Calculated properties

At the DFT-r2SCAN level, w-AlN:Ga with Ga at 83.3% of cation sites (single-domain, fully relaxed Ga40Al8N48 supercell, one special quasi-random structure) (remark: not checked against measurements) shows an e33 piezoelectric coefficient of 0.81 C/m², an e31 piezoelectric coefficient of -0.43 C/m², an e15 piezoelectric coefficient of -0.30 C/m² and an effective piezoelectric stress coefficient e31,f of a clamped film of -0.63 C/m².

According to ωB97M-V without VV10//ωB97X-D3(BJ), gaseous RuCpCl(CO)2 (name: dicarbonylchloro(cyclopentadienyl)ruthenium) has a dipole moment of 5.79 D.

According to PBE0-D3(BJ), the gas-phase reaction Ti(NiPr2)4 → Ti(NHiPr)(NiPr2)3 + propene (remark: not checked against measurements) has a ΔrH(298 K) of 16.2 kJ/mol and a reaction entropy change at 298 K, 1 bar of 225 J/(mol K).

At the optB88-vdW//r2SCAN+rVV10 level, the reaction C3H10NSi* + H2 → C3H11NSi + H* at a full inhibitor layer of hexamethyldisilazane (bound by SiMe3(NHSiMe3) → SiC3H10N* + SiC3H9*; 1.3 per nm²) on bare Mo(110) (1.54 nm² cell) (remark: r2SCAN+rVV10 missed its lab check on layers' densities and losses) shows a ΔE_rxn (separated reactants → adsorbed products) of -0.31 eV, a reaction energy from the separated reactants to the separated products of 1.01 eV and a desorption energy of the gaseous by-product of 1.32 eV.

At the B2GP-PLYP-D3(BJ)//ωB97X-D3(BJ) level, dissociative electron capture by gaseous SnOCl2 to give SnCl2⁻ and atomic oxygen (remark: not checked against measurements) shows a thermochemical reaction threshold ΔE(0 K) of 0.70 eV.

At the r2SCAN-D4/SMD//B3LYP-D4 level, the aqueous-phase peracetic acid oxidation of the Ge-Sn bond in a GeF3-SnH3 cluster representing GeSn (3 extra explicit H2O, [etchant] = 1 M, multistep oxidation pathway) (remark: this method missed its lab check) shows a Gibbs energy of the fourth transition state relative to the separated reactants (Sn-O forms and Sn-O breaks, 25 °C) of 29.2 kJ/mol, a Gibbs energy of the fourth intermediate relative to the separated reactants (with the bond broken and nothing in its place, 25 °C) of 26.3 kJ/mol, a Gibbs energy of the fifth transition state relative to the separated reactants (Ge-O forms and O-O breaks, 25 °C) of 50.4 kJ/mol and a Gibbs energy ΔG of the post-reactive complex relative to the reactants at infinite separation (25 °C) of -372.8 kJ/mol.

At the ωB97X-D3(BJ) level, the transition state of the gas-phase reaction Si(CH3)2(N(CH3)2)2 + Si(OCH3)(OSiH3)3 → Si(CH3)2(N(CH3)2)(OSi(OSiH3)3) + N(CH3)3 (singlet path; second reactant: a molecular model of a methoxy group; surface modeled: silica) shows a d(Si–N) of the breaking bond of 1.83 Å, a Mayer bond index of the breaking Si···N bond of 0.74, a d(C–O) of the breaking bond of 1.99 Å, a Mayer bond index of the breaking C···O bond of 0.34, a forming Si–O bond length of 2.46 Å and a Mayer bond order of the forming Si-O bond of 0.14.

According to ωB97M-V with measured sublimation enthalpies, the reaction 3/2 Zn(C2H5)2(g) + RuOF4(g) → Ru(s) + 3/2 ZnF2(g) + 1/2 CF2O(g) + 5/2 C2H6(g) + 1/2 CO(g) (remark: this method missed its lab check) has an enthalpy change of the reaction at 298 K of -7.32 eV.

According to DFT-r2SCAN, a Zn atom (bonded to 4 O; 2.28 Å from the defect) at interstitial H (charge -1; as a hydroxyl; nearest metals Zn at 2.3 Å, Ga at 2.3 Å, Zn at 2.6 Å, Zn at 2.7 Å and In at 2.7 Å) in amorphous indium gallium zinc oxide with an atomic ratio of In:Ga:Zn = 4:2:3 (remark: such values missed their lab check; a learned potential made the glass; metals trap two of the electrons, and in HSE06 such forms are almost never as stable as charge +1) has a QCC C_Q for Zn-67 of 31.1 MHz and an EFG asymmetry parameter η of 0.38.

At the r2SCAN+rVV10 on rescaled rev-vdW-DF2 geometries level, Sn in place of one Nb atom 1.2 Å below the Si-terminated NbSi2(10-12) surface (Sn relaxes off the site) (remark: the same calculation in rev-vdW-DF2 missed its lab check on pure metals) shows a substitution energy E_sub (Sn from solid α-Sn, Nb to solid Nb) of 1.96 eV and a solute segregation energy (zero at the corresponding site 4.1 Å deep, negative where this site is more stable) of -2.95 eV.

According to DFT-r2SCAN, a Ge dangling bond (backed by two Ge and one O) near the interface of GeO2 on Ge(001) (0.9 Å into the Ge from interface 1, total charge -1, reaction: Ge-H + H in a bond of the channel → bare Ge + H2) (remark: one path at one site in one model; the bonds that change differ from those named; only H's modes are counted; not checked against measurements) has a ZPE(TS) − ZPE(initial state), H isotope of -0.117 eV, a zero-point energy contribution to the forward reaction barrier for deuterium of -0.082 eV, a change in reverse barrier height due to zero-point energy, H case of -0.074 eV, a ZPE correction to the reverse activation energy (D) of -0.053 eV, a reaction-energy shift from zero-point motion for ¹H of -0.042 eV and a change in reaction energy due to zero-point energy, deuterated of -0.030 eV.

According to PBEsol on rescaled r2SCAN geometries, the Mo_Cu + N_i defect complex in copper (Fm-3m) (108-atom host supercell) (remark: not checked against measurements) has a binding energy of the lowest-energy configuration found (positive = attractive) of 1.342 eV.

According to PW6B95-D3(BJ)//ωB97X-D3(BJ), the gas-phase reaction MoH2Cp2 + Si(OH)2(OSiH3)2 → MoH(OSi(OH)(OSiH3)2)Cp2 + H2 (second reactant: a molecular model of a geminal silanol; surface modeled: silica) (remark: not checked against measurements) has an enthalpy of the singlet transition state relative to the separated reactants at 298 K of 141.3 kJ/mol.

According to DD-PBE0 on HSE06 geometries, a Li_{Zn}-Si_{Ga} pair in IGZO (P2/m) (Ga and Zn ordered in rows, charge +1, spin 1/2, about C1 symmetry, nucleus: In with 6 O at 2.15 to 2.25 Å, 3.11 Å from the atom with the most spin) has an indium-115 quadrupole coupling constant eQV_zz/h of 200 MHz and an atomic spin population (Voronoi partitioning) of -0.003 electrons.

At the one-shot HSE06 on r2SCAN+rVV10 orbitals and geometries level, a slab model of the tetragonal ZrO2 (110) surface (P42/nmc, free-standing, 8 cation layers) (bare slab, Miller indices for a 3.6 × 3.6 × 5.2 Å cell) (remark: not checked against measurements; it may have no barrier to the lower form; only metastable; the k-mesh can miss a band edge) shows an Eea relative to the bulk conduction-band edge (mean of both sides) of 3.06 eV.

At the r2SCAN + defect scattering theory level, Zr_{Al} in zirconium trialuminide (Pm-3m) (remark: not checked against measurements) shows a dρ_0/dc (c → 0) of 18.4 μΩ cm per at.%.